r2SCAN gives a Mg_In-Mg_In pair in InP (indium phosphide) a binding energy (positive if they attract) (Mg_In(-1) + Mg_In(-1) → Mg_In–Mg_In(-2)) of -0.29 eV. HSE06 gives a B_Si-V_Si pair in Si (silicon) (remark: the host may rearrange around v_Si(-2)) a binding energy (positive if they attract) (Fermi level at the conduction band's bottom) of -0.48 eV. HSE06 predicts that Al on Hf's site next to Nb on Hf's site in monoclinic HfO2 in P21/c has a binding energy (positive if they attract) (Fermi level at mid-gap) of 0.43 eV, a binding energy (positive if they attract) (Fermi level at the conduction band's bottom) of -0.11 eV and a binding energy (positive if they attract) (between neutral defects) of 3.34 eV. PBE0 predicts that a Mg_Zn-Sn_In pair in InGaZnO4 (IGZO) in #10 (ordered arrangement of the alloy atoms) has a binding energy (positive if they attract) (Mg_Zn(0) + Sn_In(+1) → Mg_Zn–Sn_In(+1)) of 0.01 eV. HSE06 predicts that As on Te's site next to As on Te's site in zinc-blende CdTe in F-43m (remark: a lower state of As_Te–As_Te(-1) may be missing) has a binding energy (positive if they attract) (As_Te(-1) + As_Te(0) → As_Te–As_Te(-1)) of 0.12 eV. r2SCAN gives a Mg_Si-H_i pair in α-quartz silica (remark: the host may rearrange around Mg_Si–H_i(+2); the host may rearrange around Mg_Si(+1); a lower state of Mg_Si(+1) may be missing) a binding energy (positive if they attract) (Mg_Si(+1) + H_i(+1) → Mg_Si–H_i(+2)) of 0.97 eV. HSE06 predicts that a P_Ge-P_Ge pair in zincblende SiGe (ordered arrangement of the alloy atoms) (remark: P_Ge–P_Ge(0) can rearrange into a lower defect; P_Ge–P_Ge can rearrange into a lower defect) has a binding energy (positive if they attract) (Fermi level at the conduction band's bottom) of -0.05 eV and a binding energy (positive if they attract) (between neutral defects) of -0.05 eV. HSE06 gives Mg on B's site next to interstitial H in h-BN in P63/mmc a binding energy (positive if they attract) (Fermi level at the valence band's top) of 1.35 eV, a binding energy (positive if they attract) (Fermi level at mid-gap) of 3.47 eV, a binding energy (positive if they attract) (Fermi level at the conduction band's bottom) of -0.32 eV and a binding energy (positive if they attract) (between neutral defects) of 5.24 eV. r2SCAN gives Be on Al's site next to Si on Al's site in zinc-blende AlAs in F-43m a binding energy (positive if they attract) (Be_Al(-1) + Si_Al(+1) → Be_Al–Si_Al(0)) of 0.36 eV. HSE06 predicts that a N_O-Ti_Mg pair in MgO (magnesium oxide) has a binding energy (positive if they attract) (N_O(0) + Ti_Mg(+2) → N_O–Ti_Mg(+2)) of 0.31 eV, a binding energy (positive if they attract) (N_O(-1) + Ti_Mg(+2) → N_O–Ti_Mg(+1)) of 2.37 eV, a binding energy (positive if they attract) (N_O(-1) + Ti_Mg(+1) → N_O–Ti_Mg(0)) of 1.38 eV and a binding energy (positive if they attract) (N_O(-1) + Ti_Mg(0) → N_O–Ti_Mg(-1)) of 0.22 eV. PBE0 gives a Ga_In-N_O pair in bixbyite indium oxide (remark: the host may rearrange around Ga_In–N_O(+4)) a binding energy (positive if they attract) (Ga_In(0) + N_O(+4) → Ga_In–N_O(+4)) of 0.55 eV. HSE06 predicts that F on O's site next to Sr on La's site in hexagonal La2O3 in P-3m1 (remark: a level of F_O(0) may be missing) has a binding energy (positive if they attract) (between neutral defects) of 4.74 eV. HSE06 gives a vacancy of Al next to a vacancy of O in θ-Al2O3 in C2/m (remark: v_Al(-3) may not be converged) a binding energy (positive if they attract) (Fermi level at mid-gap) of 4.57 eV and a binding energy (positive if they attract) (Fermi level at the conduction band's bottom) of 0.20 eV. HSE06 gives a V_O-V_O pair in rutile titanium dioxide in #136 (remark: sensitive to the host's soft mode) a binding energy (positive if they attract) (Fermi level at the host's own trapped electron's level) of -0.08 eV and a binding energy (positive if they attract) (between neutral defects) of -0.08 eV. HSE06 predicts that a Nb_Sn-V_Sn pair in rutile tin dioxide in #136 (remark: Nb_Sn–v_Sn can rearrange into a lower defect; v_Sn(-4) may not be converged; v_Sn can rearrange into a lower defect) has a binding energy (positive if they attract) (Fermi level at the conduction band's bottom) of 3.20 eV. HSE06 gives F on O's site next to Si on Al's site in rhombohedral LaAlO3 in R-3c a binding energy (positive if they attract) (between neutral defects) of -0.25 eV.